Simulation summary

Task: estimate the vdW-DF-C09 result for monoclinic Cd3 S1 Se2 (Cm, #8).
Answer: reciprocal of the direction-averaged inverse hole effective mass 0.255 m₀